Simulation summary

With GFN1-xTB (tight binding), we obtain for 3C-silicon carbide (F-43m, no. 216) an E − E(P63mc, form 1) of -14.24 meV atom⁻¹.